{"compound": "gas-phase reaction GeF3Cl⁻ → GeF2Cl⁻ + F", "method": "ωB97M-V//ωB97X-D3(BJ)", "remark": "not checked against measurements", "ΔE of dissociation at 0 K [eV]": 3.05}
{"compound": "cubic Ir", "space_group": "Fm-3m", "system": "substitutional-interstitial Al-N pair (Al on the Ir site), 108-atom host supercell", "method": "DFT (r2SCAN)", "remark": "not checked against measurements; the interaction reaches far, so further shells and periodic images may matter", "E_bind for the most energetically favourable geometry found (positive if bound) [eV]": 0.527}
{"compound": "SiOCH, modeled as methylated amorphous SiO2 with 2.8 Si-CH3 and 1.4 OH per nm²", "system": "reaction O-H* + Ru(EtCp)2 → O-Ru(EtCp)* + EtCpH (Ru(EtCp)2 = bis(ethylcyclopentadienyl)ruthenium), 1.45 nm² of surface per supercell", "method": "optB88-vdW//r2SCAN+rVV10", "remark": "not checked against measurements; one patch of a glass that a learned potential made; the slab may have a lower form", "reaction energy to the adsorbed products, relative to the separated reactants [eV]": -0.14, "ΔE, separated reactants → separated products [eV]": 1.57, "gaseous product desorption energy [eV]": 1.71}
{"compound": "non-crystalline SiCN hydrogenated to 39 at.% H (cell formula Si36N22C28H54)", "system": "reaction Si-H + HCl → Si-Cl + H2 of one molecule with one Si-H bond, at one 1.5 Å bond picked as typical, with the attacked Si bonded to 1 H, 1 N and 2 C, and the leaving H to 1 Si, at the transition state", "method": "r2SCAN+rVV10", "remark": "the glass is a bond-switching model", "wavenumber of the imaginary mode with the remaining glass immobilised [cm^-1]": 303, "separation between the Si under attack and the departing H [Å]": 1.90, "Si···Cl separation of the attacked centre and the guest molecule's Cl [Å]": 2.75, "Cl(molecule)–H(transferred) distance [Å]": 1.97, "d(H_leaving–H_transferred) [Å]": 0.81}
{"compound": "fluorinated (-111) facet of m-HfO2 carrying 18.3 F per square nanometre", "system": "ligand transfer F* + Ga(CH3)3 → CH3* + GaF(CH3)2, which hands CH3 to a top Hf atom (originally bonded to 5 F and 3 O), periodic surface cell, 1.31 nm² in area", "method": "r2SCAN+rVV10", "remark": "the starting site has a lower form; the surface is metastable, as it has a lower form", "product-state length of the new C-Hf bond [Å]": 2.19}
{"compound": "bare Mo(110)", "system": "reaction Mo(NMe2)4 → Mo(NMe2)3* + NMe2* (Mo(NMe2)4 = tetrakis(dimethylamido)molybdenum) at a full inhibitor layer of butanethiol (bound by BuSH → C4H9S* + ½ H2; 5.9 per nm²), 1.54 nm² cell", "method": "r2SCAN+rVV10", "remark": "not checked against measurements; a surface atom is drawn up, over an unknown barrier; from a constrained structure, not a true saddle", "apparent barrier (transition state vs. separated reactants) [eV]": 7.00, "reaction barrier from the adsorbed state [eV]": 7.45, "ΔETS, inhibited minus uninhibited surface, each at its best site [eV]": 11.27}
{"compound": "cubic NiAl", "space_group": "Pm-3m", "system": "P_{Al} defect", "method": "LAK + defect scattering theory", "remark": "not checked against measurements", "dρ_0/dc (c → 0) [μΩ cm per at.%]": 2.86}
{"compound": "the gas-phase dissociative electron attachment e⁻ + SiH2FBr → SiHFBr + H⁻", "method": "PBE0-D3(BJ)//ωB97X-D3(BJ)", "remark": "not checked against measurements", "thermochemical onset at 0 K [eV]": 3.14}
{"compound": "a-Si3N4 slab carrying 4.3 F and 4.3 NH per nm² of surface", "system": "etch step (*N)3SiF + HF(g) + HF(g) → (*N)2SiF2 + *NH + HF(g) (HF breaking the Si-N back bond, with a second HF as the proton's relay), central Si with r(Si–F) = 1.58 Å and r(Si–N) = 1.73, 1.77, 1.80 Å before reaction, scissile bond 1.80 Å, A_cell = 1.16 nm²", "method": "r2SCAN+rVV10", "remark": "one patch of a glass that a learned potential made; one site of one small amorphous model; the surface is metastable, as it has a lower form", "Si-F distance at the transition state (a bond that the reaction forms) [Å]": 2.38, "F-H distance at the transition state (a bond that the reaction forms) [Å]": 1.27, "N-H distance at the transition state (a bond that the reaction forms) [Å]": 1.09, "F-H distance at the transition state (a bond that the reaction breaks, shorter of two) [Å]": 1.03, "F-H distance at the transition state (a bond that the reaction breaks, longer of two) [Å]": 1.52, "scissile Si–N bond length in the transition structure [Å]": 1.98}
{"compound": "amorphous In-Zn oxide (In:Zn = 1:3)", "system": "Zn atom (bonded to 4 O; to 5 O without the defect; 2.42 Å from the defect) at an O vacancy holding one H (charge -1; as H on metal; the missing O was bonded to 1 In and 3 Zn; nearest metals Zn at 2.0 Å, Zn at 2.1 Å, Zn at 2.4 Å, In at 2.5 Å and Zn at 3.1 Å)", "method": "DFT (r2SCAN)", "remark": "such values missed their lab check; a learned potential made the glass; it may ionize in a larger cell; metals trap two of the electrons, and in HSE06 such forms are almost never as stable as charge +1; includes a lasting rearrangement of the glass; the sign means little, as η is near 1", "⁶⁷Zn quadrupolar coupling constant C_Q [MHz]": 24.5, "asymmetry parameter η of the electric field gradient tensor": 0.91}
{"compound": "amorphous Ga-Zn oxide (Ga:Zn = 5:1)", "system": "Ga atom (neighbours O at 1.89, 1.91, 1.92, 1.93 and 2.13 Å; nearest metal Zn at 2.78 Å; 4.65 Å from the defect) at an O vacancy (charge +1; the missing O was bonded to 3 Ga; nearest metals Ga at 1.8 Å, Ga at 2.0 Å, Ga at 2.3 Å, Ga at 3.2 Å and Ga at 3.7 Å)", "method": "LAK on r2SCAN geometries", "remark": "a learned potential made the glass; this form is never the stable one in HSE06", "s-like net spin within the atom's PAW radius [electrons]": 0.003, "p-orbital spin population in the atom's PAW sphere [electrons]": 0.003, "d-orbital spin population in the atom's PAW sphere [electrons]": 0.001}
{"compound": "gaseous AlBr3", "system": "name: aluminium tribromide", "method": "ωB97M-V without VV10//ωB97X-D3(BJ)", "electric dipole moment [D]": 0.01}
{"compound": "gas-phase reaction P(NHMe)3 → P(NHMe)2 + NHMe", "method": "ωB97M-V//PBE0-D3(BJ)", "remark": "not checked against measurements", "BDE at 298 K [kJ/mol]": 323.6, "ΔG (298 K, 1 bar) [kJ/mol]": 267, "ΔG (500 K, 1 bar) [kJ/mol]": 228, "ΔG (700 K, 1 bar) [kJ/mol]": 190}
{"compound": "H-terminated Si(111) with one H per top-layer Si atom", "system": "etch step (*Si)3SiH + H2O(g) + H2O(g) → (*Si)2SiH(OH) + *SiH + H2O(g) (H2O breaking the Si-Si back bond, with a second H2O as the proton's relay), periodic surface cell, 1.15 nm² in area", "method": "r2SCAN+rVV10", "lower bound for the TS imaginary mode (magnitude) [cm^-1]": 1097}
{"compound": "F-adsorbed diamond(100) (θ = 15.8 F/nm², clean starting surface: 2×1, symmetric dimers)", "system": "periodic surface cell, 1.01 nm² in area", "method": "HSE06//r2SCAN+rVV10", "remark": "r2SCAN+rVV10 missed its lab check on level shifts; r2SCAN+rVV10's magnetism here may be an artefact", "surface-modification-induced change in vacuum level relative to the electrostatic potential at the slab center [eV]": 1.71}
{"compound": "Pd/Pd(1 ML)/W(110) with the overlayer pseudomorphic, single adatom", "method": "transition-state theory on r2SCAN+rVV10", "remark": "not checked against measurements; the added element's arrangement is assumed", "adatom hop rate per path along the easy diffusion direction at 25 °C [s⁻¹]": 5.1e+06, "adatom hop rate per path along the easy diffusion direction at 100 °C [s⁻¹]": 6.5e+07, "adatom hop rate per path along the easy diffusion direction at 250 °C [s⁻¹]": 1.2e+09, "adatom hop rate per path along the easy diffusion direction at 400 °C [s⁻¹]": 5.9e+09}